Calculated properties

Calculations on N on O's site next to interstitial H in theta-Al2O3 (C2/m) (charge -1, spin 1/2, on the O site with 3 Al at a mean 1.83 Å, about Cs symmetry, nucleus: Al with 4 O at 1.78 to 1.84 Å, 2.18 Å from the atom with the most spin, mean of 2 alike) with PBEsol on HSE06 geometries (remark: this charge is never the stable one) yield a quadrupole coupling eQVzz/h of ²⁷Al of 3.16 MHz and a net spin on the atom (in its Voronoi cell) of 0.111 electrons.
Calculations on Os on Al's site in wurtzite AlN (P63mc) (charge +2, spin 1/2, about Cs symmetry, nucleus: Al with 4 N at 1.85 to 1.98 Å, 2.99 Å from the atom with the most spin, mean of 2 alike) with DD-PBE0 on HSE06 geometries yield a quadrupole coupling eQVzz/h of ²⁷Al of 11.7 MHz and a net spin on the atom (in its Voronoi cell) of 0.010 electrons.